DFT results

At the optB88-vdW level, a (010) slab of monoclinic Sr6GeN2 [No. 12] (10.5 Å thick layer) shows a N(E) within ~0.2 eV of EF of 0.518 states/eV per atom.

At the MACE-MPA-0 (machine-learned potential) level, a (11-20) slab of rhombohedral Ag6Al [No. 148] (7.6 Å thick layer) shows a surface energy per unit area of 0.87 J m⁻².

At the MVS level, CaCu3 [R-3m] shows a N(E) within ~0.2 eV of EF of 0.380 states/eV per atom and an average electron speed at the Fermi level of 7.653 10⁵ m/s.

At the MS-PBEl level, a (010) slab of orthorhombic Ca2PtAu [No. 38] (7.8 Å thick layer) (remark: doubtful: it includes the strain energy of another functional's geometry) shows a surface energy per unit area of 0.86 J m⁻².

At the HSE06 level, a (10-10) slab of hexagonal Hf3RhCo2Al3 [No. 189] (11.9 Å thick layer) shows a work function Φ of 4.03 eV.

At the HISS+SOC level, a two-dimensional structure of monoclinic Hf2Sn2PtSe10 [No. 8] (number of layers: 1) shows an ionization potential of 6.37 eV.

At the HSE06 level, neutral Al on the Pt site (Al_Pt) (10-fold site) in hexagonal CaPt4Al6 [No. 187] (66-atom supercell, referenced to the pure elements) (remark: doubtful: it includes the strain energy of another functional's geometry) shows an E_form of 1.93 eV.

At the HSE06 level, orthorhombic Ta4CdRh11 [No. 38] (closely spaced dopants) (remark: doubtful: it includes the strain energy of another functional's geometry) shows a pair interaction energy (negative = attractive) of -0.235 eV.

At the HSE06 level, a (100) slab of orthorhombic YTaN2O [No. 62] (5.7 Å thick layer) shows a surface energy per unit area of 1.44 J m⁻².

According to r2SCAN, a (110) film of Ir4Co5 (about 11 Å thick ({100} on the underlying cubic axes), with Ru for the outermost Co) (remark: doubtful) has a work function Φ of 5.26 eV.

At the OFR2 level, tetragonal IrCoGa2 [No. 123] shows a N(E) within ~0.2 eV of EF of 0.318 states/eV per atom, an average electron speed at the Fermi level of 5.175 10⁵ m/s, an electron spin polarization in an energy window around EF of 41.83 % and a max. atomic spin moment ms of 0.623 μ_B.

According to PBEsol, rhombohedral Ir16SiO31 [No. 146] has a unit cell dimension a of 13.99 angstrom and a length of lattice vector c of 8.320 angstrom.

At the r2SCAN level, neutral Cu on the Ni site (Cu_Ni) in trigonal HfNiCuIn [No. 164] (32-atom supercell, referenced to the pure elements) shows an E_form of 0.40 eV.

At the r2SCAN level, the (11-20) surface of YRh2PdGa4 [R-3m] (8.4 Å film) shows a mean nearest-neighbour distance of 2.553 angstrom, a slab thickness between the outermost nuclei of 6.621 angstrom and a minimum nearest-neighbour distance of 2.447 angstrom.

At the HSE06 level, triclinic Pt4Sn3GeSe4 [No. 1] shows a volume of 20.1 Å³ per atom.

At the r2SCAN level, a Sn atom occupying a Bi lattice site (Sn_Bi) in orthorhombic Sc4ZrNi2Bi [No. 69] (1 of 4 replaced) shows a N(E) within ~0.4 eV of EF of 0.963 states/eV per atom.

At the r2SCAN+rVV10 level, a (010) slab of monoclinic SrAgCrTe3 [No. 11] (8.4 Å thick layer) shows a magnetization M of 0.50 μB per atom.

According to r2SCAN, a neutral Al vacancy in zinc-blende AlAs [F-43m] (54-atom cell) (remark: doubtful: the moment doesn't fit the electron count, so bands are partly filled on this k-mesh) has a total spin magnetic moment of the cell of 1.249 μ_B and a max. atomic spin moment ms of 0.133 μ_B.

According to PET-OMAD-S (machine-learned potential), an Y atom occupying a Ba lattice site (Y_Ba) in tetragonal Ba2SrMgO [No. 123] (1 of 12 replaced) has a substitution energy of -0.36 eV.

At the r2SCAN level, a P atom occupying a C lattice site (P_C) (site 2 of 8) in trigonal Ti3Si5C8 [No. 156] (P doping level: 12.5%) shows a calculated E_gap (HOMO-LUMO) of 0.000 eV.

According to r2SCAN, a (001) slab of monoclinic Zn2WO4 [No. 15] (8.7 Å thick layer) (remark: doubtful: the cells may differ in a second way, such as a distortion that only some of them made, so their differences needn't come from the stated change) has an electron affinity of 3.52 eV.

According to MS1, InSb-IV [No. 63] (remark: doubtful: it includes the strain energy of another functional's geometry) has a formation enthalpy of -0.02 eV atom⁻¹. In the lab, InSb (cubic, F-43m) shows a formation enthalpy of -30.5 kJ/mol (298 K).

At the HSE06 level, Hg2Zn3SeTe4 [Cm] shows a calculated energy band gap of 0.54 eV.

According to r2SCAN, orthorhombic AgAu3Al2 [No. 38] (remark: doubtful: the cell and its end members may not have kept one structure) has an E_mix (ref. Au2Al and Ag2Al, both I4/mmm) of -22.31 meV per atom.